Simulation summary

According to PBEsol on rescaled r2SCAN geometries, a free-standing 3.1 nm thick (100) film of CoSi2 in Fm-3m (23 atomic layers, both faces Si-terminated) has a density of states at the Fermi level of 0.361 states/(eV atom). At the B2GP-PLYP-D3(BJ)//ωB97X-D3(BJ) level, gaseous Nb(NtBu)(NEt2)2⁻ (singlet, anion of: (tert-butylimido)bis(diethylamido)niobium) shows an electronic energy of the triplet relative to the singlet of 0.43 eV. According to r2SCAN+rVV10, a free-standing (11-20) film of 10 cation layers cut from wurtzite (P63mc) AlN (with 1 NH3 taken up on each face per 27 Å² cell) (remark: not checked against measurements; sensitive to the arrangement of H; the k-mesh can miss a band edge) has an ionisation energy (mean of both faces) of 5.40 eV, an electron affinity (mean of both faces) of 2.05 eV and a calculated band gap (counting any surface states) of 3.36 eV. At the B2GP-PLYP-D3(BJ)//ωB97X-D3(BJ) level, the gas-phase dissociative electron attachment e⁻ + HfCpF2 → HfCpF⁻ + F (remark: not checked against measurements) shows a thermochemical threshold energy at 0 K of 6.17 eV. According to LAK on r2SCAN geometries, an O atom (bonded to 3 In; 3.12 Å from the defect) at an O vacancy holding two H (charge +2; as one H on metal and a hydroxyl; the missing O was bonded to 2 In, 1 Ga and 1 Zn; nearest metals Zn at 2.0 Å, Ga at 2.1 Å, In at 2.6 Å, In at 2.7 Å and Ga at 3.3 Å) in low-density a-InGaZnO4 (ρ = 4.75 g/cm³) (remark: such values missed their lab check; a learned potential made the glass) has a quadrupole coupling C_Q of ¹⁷O of 4.89 MHz. At the r2SCAN+rVV10 level, amorphous SiO2 bearing 4.1 OH per nm², with adsorbed CF3COOH (coverage 0.69 per nm², intact) (remark: this method missed its lab check; one small patch, and a learned potential made the glass; the surface is metastable, as it has a lower form) shows an adsorption energy (negative if bound) of -1.03 eV. At the LAK on r2SCAN geometries level, an O atom (bonded to 1 In, 2 Ga and 1 Zn at 1.89 to 2.14 Å) in amorphous In-Ga-Zn oxide (In:Ga:Zn = 3:1:2) (defect-free, quenched sample 6) (remark: such values missed their lab check; a learned potential made the glass) shows a quadrupole coupling C_Q of ¹⁷O of -2.02 MHz. According to PBEsol ΔSCF on r2SCAN+rVV10 geometries, a W atom (in Cl3W; bonded to 3 Cl, and to 3 Mo of the surface) of the adsorbed product of the step WCl4* → WCl3* + Cl* (earlier: WCl5 dissociates at its bond to Cl) on adsorbate-free Mo (110) facet (coverage 0.89 per nm²) (remark: its lab check passed, but had no case like this; its calibration, in a metal, may not carry over; the product may have lower forms; less sure for a transition metal in a compound) has a core-level W 4f7/2 binding energy (from the Fermi level, calibrated to one measured line) of 31.24 eV. According to r2SCAN+rVV10, the reaction Mo(NtBu)2(NMe2)2 → Mo(NtBu)2(NMe2)* + NMe2* (Mo(NtBu)2(NMe2)2 = bis(tert-butylimido)bis(dimethylamido)molybdenum) at a full inhibitor layer of ethanol (bound by EtOH → C2H5O* + ½ H2; 6.7 per nm²) on bare (110) face of tungsten (1.48 nm² cell) (remark: not checked against measurements; a higher saddle may lie on the way; an unconfirmed saddle; the inhibitors move aside, over an unknown barrier) has a transition-state energy (relative to the separated reactants) of 3.39 eV, an activation barrier (from the adsorbed state) of 4.20 eV and a shift of the transition-state energy by the inhibitor (inhibited less uninhibited surface, each at its best site) of 8.83 eV. According to r2SCAN on r2SCAN+rVV10 geometries, a surface Ir atom (bonded to 9 Ir, and to O of the adsorbate; level with the adsorbate-free surface's top heavy atom) beside intact adsorbed N2O on adsorbate-free Ir (111) facet (coverage 0.98 per nm²) (remark: at best metastable, as a reacted form is lower) has a Bader charge of Ir (ground state) of 0.21 e and a Bader charge of Ir (with the core hole, counting its charge) of 0.04 e. At the PBEsol on HSE06 geometries level, a Zr_i center in monoclinic O2Zr in P2_1/c (charge -1, spin 1/2, about C1 symmetry) shows a net spin on all the O atoms of 0.28 electrons and a net spin on all the Zr atoms of 0.72 electrons. According to rev-vdW-DF2, NH2NH* → NHNH* + H* on Hf/N-terminated HfN(100) (remark: not checked against measurements; the program warned about an electronic state) has a reaction energy (each species adsorbed separately) of -0.29 eV. At the RPBE on rescaled rev-vdW-DF2 geometries level, the NiSi(010) slab with one P atom substituted at the Ni site 1.6 Å below its Ni/Si-terminated surface (axes b < a < c, P relaxes off the site) (remark: the same calculation in rev-vdW-DF2 missed its lab check on pure metals; a host atom moved far off its site; metastable, as the impurity lies over 1 eV lower away from the site) shows a substitution energy (P taken from gaseous PH3 minus 3/2 H2, Ni returned to ferromagnetic solid Ni) of 1.96 eV and a segregation energy (from the like site 5.0 Å deep, negative if this site is favored) of -1.03 eV. According to HSE06 (partly with r2SCAN force constants) + T-matrix and Boltzmann transport, a F_i center in c-BN (charge +1, no free-carrier scattering, 1e20 defects/cm³) (remark: the same calculation in r2SCAN missed its lab check on dopants that give free carriers; the defect's scattering is probably a little low; from a small supercell, whose images affect the defect strongly) has a mean phonon-defect scattering rate (3 THz) of 0.25 ns⁻¹, a mean phonon-defect scattering rate (4 THz) of 120 ns⁻¹, a mean phonon-defect scattering rate (6 THz) of 2.5 ns⁻¹, a mean phonon-defect scattering rate (8 THz) of 11 ns⁻¹, a mean phonon-defect scattering rate (12 THz) of 68 ns⁻¹ and a mean phonon-defect scattering rate (16 THz) of 81 ns⁻¹. At the PBEsol level, GaN in the flat-layer P6_3/mmc-type hexagonal structure (planarity imposed), 16.7% of cation sites occupied by Lu (clamped to the wurtzite phase's (0001) plane at +3% biaxial strain, one quasi-random Ga40Lu8N48 cell) (remark: not checked against measurements) shows an energy relative to the wurtzite film of 296.3 meV per formula unit. At the PBEsol level, the band of the symmetric Si-H stretch of SiH3 bonded to Si (one mode per cell) at the reacting site after the step Si2H6(g) → Si2H5* + H* (at the two atoms of one dimer (bare Si and bare Ge)) on otherwise hydrogen-saturated 2×1 silicon (001) surface (2.4 nm² cell) (remark: the product may have lower forms) shows a mean length of the stretching bonds of 1.501 Å. At the scalar-relativistic Hartree-Fock level, an isolated pair of neutral Li and K atoms (lowest electronic state found, relative to the separate atoms) (remark: not checked against measurements) shows an interaction energy (2 Å apart) of 1.955 eV, an interaction energy (2.2 Å apart) of 1.360 eV, an interaction energy (2.4 Å apart) of 0.904 eV, an interaction energy (2.6 Å apart) of 0.554 eV and an interaction energy (2.8 Å apart) of 0.299 eV. According to r2SCAN+rVV10, the band of the bend of NH bonded to two Si (mixed with the antisymmetric Si-N stretch of NH bonded to two Si; the higher in wavenumber of 2 such; 9 modes per cell) on β-Si3N4(0001) with 6.0 OH/nm² and 6.0 NH/nm² (1.5 nm² cell) (remark: such values missed their lab check in r2SCAN+rVV10) has a harmonic wavenumber (intensity-weighted mean) of 1193 cm-1 and a harmonic wavenumber with D in place of H of 1033 cm-1. According to r2SCAN ΔSCF on HSE06 geometries, the mean line of the regular O atoms inside the amorphous Al2O3 in a stack of orthorhombic HfO2(100) film on an amorphous Al2O3 substrate (remark: one small model of the interface; the band offset between the layers probably has the wrong sign) has a core-level O 1s binding-energy shift (relative to the mean line inside the orthorhombic HfO2) of 0.80 eV. At the rev-vdW-DF2 level, AlH(CH3)2I adsorbed on Al/Sc-terminated Al3Sc(111) (remark: some starts fell apart, so it may be short-lived) shows a net Bader charge on the adsorbate of -0.86 e, a work function change on adsorption (one adsorbate per 1.16 nm²) of -0.04 eV and a highest harmonic wavenumber of the adsorbate of 3007 cm-1. According to a collision-limit estimate on r2SCAN-D4//PBE0-D3(BJ), the gas-phase reaction Hf(SiCl3)(NMe2)3 → Hf(NMe2)3 + SiCl3 (remark: not checked against measurements) has a log10 of an upper bound on the high-pressure rate constant in s⁻¹ (200 °C) of -14.9, a log10 of an upper bound on the high-pressure rate constant in s⁻¹ (300 °C) of -8.8 and a log10 of an upper bound on the high-pressure rate constant in s⁻¹ (400 °C) of -4.5. At the rev-vdW-DF2 level, CH2CNC* on Rh(111) (remark: this method missed its lab check) shows a formation energy (against CH4(g), NH3(g) and H2(g)) of 4.22 eV. According to r2SCAN+rVV10, one Ne atom in amorphous SiOCN with 11 at.% H (Si40O40N18C10H14 model) (at one cell's bottleneck, in a ring of 9 Si, 6 N and 3 O atoms, centred 1.61 Å from the nearest atom of the undisturbed glass, closest contact Ne to H 1.99 Å) (remark: the glass is a bond-switching model) has a length of the hop over the barrier of 5.2 Å, a largest net move of an atom of the glass in the hop over the barrier of 0.0 Å, a barrier of that single hop from its shallower side (at coarser settings) of 0.40 eV and a barrier of that single hop from its deeper side (at coarser settings) of 0.44 eV. According to B2GP-PLYP-D3(BJ)//ωB97X-D3(BJ), the gas-phase dissociation Mo(CO)4(CNMe) → Mo(CO)4 + CNMe (CNMe: methyl isocyanide) (remark: not checked against measurements) has a bond dissociation energy at 0 K of 1.93 eV.